{"formula": "β-Si3N4(0001) slab carrying 6.0 OH and 6.0 NH surface groups per nm²", "case": "reaction N-H* + Hf(NO3)4 → N-Hf(NO3)3* + HNO3, 1.50 nm² periodic slab model", "xc": "optB88-vdW//r2SCAN+rVV10", "remark": "r2SCAN+rVV10 missed its lab check on barriers; other bonds change too; the slab has a lower form", "E_TS relative to the separated reactants [eV]": 0.26}
{"formula": "bare W(110)", "case": "reaction Mo(cht)(CO)3 → C10H7MoO3* + H* (by C-H scission; Mo(cht)(CO)3 = tricarbonyl(cycloheptatriene)molybdenum) at a full inhibitor layer of aniline (bound by aniline → C6H6N* + ½ H2; 2.0 per nm²), 1.48 nm² cell", "xc": "r2SCAN+rVV10", "remark": "not checked against measurements", "E_TS relative to the separated reactants [eV]": -1.03, "surface reaction barrier starting from the adsorbed state [eV]": 0.17, "ΔE‡ shift of the TS level by the inhibitor (inhibited − uninhibited, best site on each) [eV]": 5.08, "ΔE, separated reactants → adsorbed products [eV]": -1.73}
{"formula": "hydrogen-free a-SiOC containing 9 at.% carbon (Si42C10O64 cell)", "case": "reaction Si-O + HF → Si-F + H-O of one molecule with one Si-O bond, for one representative 1.63 Å Si–O bond, attacked Si coordinated by 4 O, leaving O by 2 Si, Si–O–Si angle 134°", "xc": "rev-vdW-DF2 on r2SCAN+rVV10 geometries", "remark": "barely checked against measurements; the glass is a bond-switching model; probably about 0.2 eV too low, to judge by coupled cluster on molecules; the attacked bond doesn't fully break", "transition-state energy relative to the gas-phase molecule and pristine glass [eV]": 0.77, "E_act with respect to the molecule's most favorable state next to the bond [eV]": 1.05}
{"formula": "hydroxylated (-111) surface of monoclinic ZrO2, with 4.5 bridging OH groups per nm²", "case": "reaction Si(nPr)(OMe)3 → Si(nPr)(OMe)2* + OMe* (Si(nPr)(OMe)3 = trimethoxy(propyl)silane), 1.33 nm² periodic slab model", "xc": "ωB97M-V//r2SCAN+rVV10", "remark": "r2SCAN+rVV10 missed its lab check on barriers", "E_TS relative to the separated reactants [eV]": -1.78}
{"formula": "a-Al2O3 with an OH site density of 7.2 sites/nm²", "case": "reaction Ru(tmm)(CO)3 → Ru(tmm)(CO)2* + CO (Ru(tmm)(CO)3 = tricarbonyl(trimethylenemethane)ruthenium) at a full inhibitor layer of butylphosphonic acid (bound by BuPO3H2 + OH* → PC4H10O3* + H2O; 5.4 per nm²), 1.11 nm² periodic slab model", "xc": "HSE06-D3(BJ)//r2SCAN+rVV10", "remark": "not checked against measurements; a structure isn't fully relaxed; a surface atom is drawn up, over an unknown barrier; from a constrained structure, not a true saddle; one patch of a glass that a learned potential made; the reference layer relaxed to a lower form; the slab has a lower form", "E_TS relative to the separated reactants [eV]": 15.33, "surface reaction barrier starting from the adsorbed state [eV]": 15.86, "ΔE‡ shift of the TS level by the inhibitor (inhibited − uninhibited, best site on each) [eV]": 14.58}
{"formula": "glassy Si2N2O", "case": "reaction Si-O + H2 → Si-H + H-O of one molecule with one Si-O bond, one bond chosen for a low TS, 1.63 Å long, coordination 3 O + 1 N at the attacked Si and 2 Si at the leaving O, angle at that O 120°", "xc": "PBE0-D3(BJ) on r2SCAN+rVV10 geometries", "remark": "barely checked against measurements; a learned potential made the glass; probably about 0.2 eV too low, to judge by coupled cluster on molecules; the attacked bond doesn't fully break", "transition-state energy relative to the gas-phase molecule and pristine glass [eV]": 1.52, "E_act with respect to the molecule's most favorable state next to the bond [eV]": 1.66}
{"formula": "a-HfO2 with an OH site density of 6.7 sites/nm²", "case": "reaction [C5H7O2]* + Hf(OtBu)4 → OtBu* + [C5H7O2]Hf(OtBu)3* (Hf(OtBu)4 = tetrakis(tert-butoxo)hafnium) at a full inhibitor layer of acetylacetone (enol) (bound by Hacac + OH* → C5H7O2* + H2O; 3.3 per nm²), less one molecule per cell,, 1.19 nm² periodic slab model", "xc": "ωB97M-V//r2SCAN+rVV10", "remark": "not checked against measurements; an unconfirmed saddle; one patch of a glass that a learned potential made", "E_TS relative to the separated reactants [eV]": 0.80}
{"formula": "a-Ta2O5 with an OH site density of 4.7 sites/nm²", "case": "reaction Ru(tmm)(CO)3 → Ru(tmm)(CO)2* + CO (Ru(tmm)(CO)3 = tricarbonyl(trimethylenemethane)ruthenium) at a full inhibitor layer of bis(dimethylamino)dimethylsilane (bound by SiMe2(NMe2)2 + H* → SiC4H12N* + C2H7N; 3.1 per nm²), less one molecule per cell,, 1.27 nm² periodic slab model", "xc": "ωB97M-V//r2SCAN+rVV10", "remark": "not checked against measurements; one patch of a glass that a learned potential made; other bonds change too; the slab has a lower form", "E_TS relative to the separated reactants [eV]": 1.04, "surface reaction barrier starting from the adsorbed state [eV]": 1.60, "ΔE‡ shift of the TS level by the inhibitor (inhibited − uninhibited, best site on each) [eV]": 0.40, "ΔE, separated reactants → adsorbed products [eV]": 0.63, "E(separated products) − E(separated reactants) [eV]": 0.83}
{"formula": "amorphous SiO2 with 4.1 OH per nm²", "case": "reaction Ru(dmbd)(CO)3 → Ru(dmbd)(CO)2* + CO (Ru(dmbd)(CO)3 = tricarbonyl(2,3-dimethylbutadiene)ruthenium) at a full inhibitor layer of trimethoxy(propyl)silane (bound by Si(nPr)(OMe)3 + H* → SiC5H13O2* + CH4O; 2.8 per nm²), less one molecule per cell,, 1.45 nm² cell", "xc": "optB88-vdW//r2SCAN+rVV10", "remark": "not checked against measurements; from a constrained structure, not a true saddle; one patch of a glass that a learned potential made; the products lie above the transition state; the slab has a lower form", "E_TS relative to the separated reactants [eV]": 0.93}
{"formula": "bare Ru(0001)", "case": "reaction Ru(EtCp)2 → C14H17Ru* + H* (by C-H scission; Ru(EtCp)2 = bis(ethylcyclopentadienyl)ruthenium) at a full inhibitor layer of CF3COOH (bound by CF3COOH → C2O2F3* + ½ H2; 6.3 per nm²), 1.57 nm² cell", "xc": "optB88-vdW//r2SCAN+rVV10", "remark": "not checked against measurements; from a constrained structure, not a true saddle; the inhibitors move aside, over an unknown barrier", "E_TS relative to the separated reactants [eV]": 3.81, "surface reaction barrier starting from the adsorbed state [eV]": 4.90, "ΔE‡ shift of the TS level by the inhibitor (inhibited − uninhibited, best site on each) [eV]": 5.49}
{"formula": "amorphous MoO3, OH coverage 4.1 nm⁻² (native MoOx model)", "case": "reaction O-[C3H9Si]* + HfCl4 → O-HfCl3* + [C3H9Si]Cl at a full inhibitor layer of (dimethylamino)trimethylsilane (bound by SiMe3(NMe2) + H* → SiC3H9* + C2H7N; 2.7 per nm²), 1.46 nm² periodic slab model", "xc": "ωB97M-V//r2SCAN+rVV10", "remark": "not checked against measurements; an unconfirmed saddle; one patch of a glass that a learned potential made", "E_TS relative to the separated reactants [eV]": 0.49, "surface reaction barrier starting from the adsorbed state [eV]": 1.58}
{"formula": "hydrogen-terminated Si(001)-2×1 surface with SB steps in the non-rebonded configuration", "case": "reaction Cl(g) + H* → HCl(g) (abstraction by a radical) at a surface Si atom at a step's edge, 4.73 nm² simulation cell", "xc": "RPBE//r2SCAN+rVV10", "remark": "r2SCAN+rVV10 missed its lab check on barriers; a barrierless path may exist; other bonds change too", "E_TS relative to separated reactants [eV]": -0.56, "reverse activation energy from the adsorbed products [eV]": 0.58}
{"formula": "amorphous HfSiO4", "case": "reaction Hf-O + NH3 → Hf-NH2 + H-O of one molecule with one Hf-O bond, at one 1.93 Å bond picked for a low transition state, with the attacked Hf bonded to 6 O, and the leaving O to 2 Hf at an angle of 144° to the bond", "xc": "r2SCAN on r2SCAN+rVV10 geometries", "remark": "barely checked against measurements; a learned potential made the glass; other bonds change too; probably about 0.2 eV too low, to judge by coupled cluster on molecules; the search is unsure in glasses with a metal; the attacked bond doesn't fully break", "transition-state energy relative to the gas-phase molecule and pristine glass [eV]": 0.01}
{"formula": "hydrogenated amorphous silicon carbide (a-SiC:H, 42 at.% H, Si40C44H60 cell)", "case": "reaction Si-CH3 + HCl → Si-Cl + CH4 of one molecule with one Si-CH3 bond, at a representative 1.89 Å Si–C bond, with the attacked Si coordinated by 4 C, and the leaving C by 3 H and 1 Si at 111°, 111° and 112° to that bond", "xc": "r2SCAN+rVV10", "remark": "barely checked against measurements; the glass is a bond-switching model; probably about 0.2 eV too low, to judge by coupled cluster on molecules", "transition-state energy relative to the gas-phase molecule and pristine glass [eV]": 1.42, "E_act with respect to the molecule's most favorable state next to the bond [eV]": 0.72}
{"formula": "clean Co(0001)", "case": "reaction Ru(tmm)(CO)3 → C7H5O3Ru* + H* (by C-H scission; Ru(tmm)(CO)3 = tricarbonyl(trimethylenemethane)ruthenium) at a full inhibitor layer of ethanol (bound by EtOH → C2H5O* + ½ H2; 5.4 per nm²), 1.47 nm² periodic slab model", "xc": "rev-vdW-DF2//r2SCAN+rVV10", "remark": "not checked against measurements; an unconfirmed saddle; the inhibitors move aside, over an unknown barrier", "E_TS relative to the separated reactants [eV]": 1.35, "surface reaction barrier starting from the adsorbed state [eV]": 1.65, "ΔE‡ shift of the TS level by the inhibitor (inhibited − uninhibited, best site on each) [eV]": 3.53}
{"formula": "bare NiSi(010), in the setting Pnma, whose b is the shortest axis", "case": "reaction [C5H14NSi]* + HfCl4 → Cl* + [C5H14NSi]HfCl3* at a full inhibitor layer of (dimethylamino)trimethylsilane (bound by SiMe3(NMe2) → SiC5H14N* + ½ H2; 0.9 per nm²), 1.13 nm² cell", "xc": "optB88-vdW//r2SCAN+rVV10", "remark": "not checked against measurements; the slab has a lower form", "E_TS relative to the separated reactants [eV]": 0.72, "surface reaction barrier starting from the adsorbed state [eV]": 2.21, "ΔE, separated reactants → adsorbed products [eV]": 0.17}
{"formula": "amorphous InGaZnO4 with 6.9 OH per nm²", "case": "reaction O-H* + Ru(EtCp)2 → O-Ru(EtCp)* + EtCpH (Ru(EtCp)2 = bis(ethylcyclopentadienyl)ruthenium) at a full inhibitor layer of butanethiol (bound by BuSH + OH* → C4H9S* + H2O; 5.2 per nm²), less one molecule per cell,, 1.16 nm² cell", "xc": "rev-vdW-DF2//r2SCAN+rVV10", "remark": "not checked against measurements; a higher saddle may lie on the way; a lower path may exist; a spectator ligand has slipped on or left its metal; one patch of a glass that a learned potential made; the reference layer relaxed to a lower form; the slab has a lower form", "E_TS relative to the separated reactants [eV]": 3.50, "surface reaction barrier starting from the adsorbed state [eV]": 4.15, "ΔE‡ shift of the TS level by the inhibitor (inhibited − uninhibited, best site on each) [eV]": 2.79}
{"formula": "glassy GeS2", "case": "reaction Ge-S + H2O → Ge-OH + H-S of one molecule with one Ge-S bond, arithmetic mean across 3 typical bonds", "xc": "r2SCAN on r2SCAN+rVV10 geometries", "remark": "barely checked against measurements; a learned potential made the glass; probably about 0.2 eV too low, to judge by coupled cluster on molecules; a higher saddle may lie on the way; at some sites a higher saddle may lie on the way", "transition-state energy relative to the gas-phase molecule and pristine glass [eV]": 0.94}
{"formula": "clean Mo(110)", "case": "reaction Hf(NMe2)4 → Hf(NMe2)3* + NMe2* (Hf(NMe2)4 = tetrakis(dimethylamido)hafnium) at a full inhibitor layer of acetylacetone (enol) (bound by Hacac → C5H7O2* + ½ H2; 3.3 per nm²), 1.54 nm² periodic slab model", "xc": "r2SCAN+rVV10", "remark": "not checked against measurements; from a constrained structure, not a true saddle; the inhibitors move aside, over an unknown barrier", "E_TS relative to the separated reactants [eV]": 4.00, "surface reaction barrier starting from the adsorbed state [eV]": 4.77, "ΔE‡ shift of the TS level by the inhibitor (inhibited − uninhibited, best site on each) [eV]": 7.20}
{"formula": "glassy ZrSiO4", "case": "reaction Zr-O + H2O → Zr-OH + H-O of one molecule with one Zr-O bond, for cleavage of one 2.07 Å bond selected for a low transition-state energy, where the attacked Zr has 5 O neighbors and the departing O has 3 Zr neighbors, with angles of 99° and 155° to the bond at that O", "xc": "rev-vdW-DF2 on r2SCAN+rVV10 geometries", "remark": "barely checked against measurements; a learned potential made the glass; other bonds change too; probably about 0.2 eV too low, to judge by coupled cluster on molecules; the search is unsure in glasses with a metal; the attacked bond doesn't fully break", "transition-state energy relative to the gas-phase molecule and pristine glass [eV]": -0.74, "E_act with respect to the molecule's most favorable state next to the bond [eV]": 0.41}
{"formula": "silicon-rich amorphous SiN:H network in which H makes up 13% of the atoms (Si52N56H16 cell)", "case": "reaction Si-H + HF → Si-F + H2 of one molecule with one Si-H bond, arithmetic mean across 3 typical bonds", "xc": "rev-vdW-DF2 on r2SCAN+rVV10 geometries", "remark": "barely checked against measurements; the glass is a bond-switching model; probably about 0.2 eV too low, to judge by coupled cluster on molecules", "transition-state energy relative to the gas-phase molecule and pristine glass [eV]": 1.19, "E_act with respect to the molecule's most favorable state next to the bond [eV]": 1.47}
{"formula": "BSG dielectric containing four boron atoms per 15 silicon atoms (represented by Si30B8O72)", "case": "reaction B-O + HF → B-F + H-O of one molecule with one B-O bond, one site chosen for a low-lying TS, bond length 1.37 Å, attacked B neighbors: 3 O, leaving O neighbors: 1 B + 1 Si, B–O–Si angle: 125°", "xc": "r2SCAN+rVV10", "remark": "barely checked against measurements; the glass is a bond-switching model; probably about 0.2 eV too low, to judge by coupled cluster on molecules; the attacked bond doesn't fully break", "transition-state energy relative to the gas-phase molecule and pristine glass [eV]": 0.38, "E_act with respect to the molecule's most favorable state next to the bond [eV]": 0.86}
{"formula": "clean Cu(111)", "case": "reaction [C5H7O2]* + Hf(NMe2)4 → NMe2* + [C5H7O2]Hf(NMe2)3* (Hf(NMe2)4 = tetrakis(dimethylamido)hafnium) at a full inhibitor layer of acetylacetone (enol) (bound by Hacac → C5H7O2* + ½ H2; 2.7 per nm²), 1.48 nm² periodic slab model", "xc": "r2SCAN+rVV10", "remark": "not checked against measurements; an unconfirmed saddle", "E_TS relative to the separated reactants [eV]": -0.52}
{"formula": "TiN(111) with a full monolayer of O at the next-layer N lattice sites and 1/3 ML H bonded to O", "case": "reaction O-H* + MoOF4 → O-MoOF3* + HF, 0.93 nm² periodic slab model", "xc": "optB88-vdW//r2SCAN+rVV10", "remark": "r2SCAN+rVV10 missed its lab check on barriers", "E_TS relative to the separated reactants [eV]": -1.15}
{"formula": "p-OSG (SiCOH) with 2 CH3 per 3 Si (cell composition Si27C18O45H54)", "case": "reaction Si-O + H2O → Si-OH + H-O of one molecule with one Si-O bond, representative scissile bond of 1.63 Å, attacked Si center bearing 3 O and 1 C, departing O 2-fold coordinated by Si with a bond angle of 133°", "xc": "PBE0-D3(BJ) on r2SCAN+rVV10 geometries", "remark": "barely checked against measurements; the glass is a bond-switching model; probably about 0.2 eV too low, to judge by coupled cluster on molecules", "transition-state energy relative to the gas-phase molecule and pristine glass [eV]": 1.53, "E_act with respect to the molecule's most favorable state next to the bond [eV]": 1.83}